First-principles data

A Ga atom (bonded to 5 O; 2.85 Å from the defect) at an O vacancy holding two H (charge +2; as one H on metal and a hydroxyl; the missing O was bonded to 2 Ga and 2 Zn; nearest metals Ga at 1.8 Å, Ga at 1.9 Å, Zn at 2.6 Å, Zn at 3.4 Å and Zn at 3.6 Å) in a-InGaZnO4 at a low density of 5.24 g/cm³ was studied in r²SCAN (remark: such values missed their lab check; a learned potential made the glass; includes a lasting rearrangement of the glass; the sign means little, as η is near 1), where its ⁷¹Ga quadrupole coupling C_Q (eQV_zz/h) equals 21.2 MHz and its EFG tensor asymmetry equals 0.99.